NbBi (I4_1md, No. 109); LDA; formation energy per atom 0.28 eV per atom
ordered Hf0.5Zr0.25Ti0.25O2 (P-42m, No. 111); GGA-PBEsol; V/N 10.7 Å^3/atom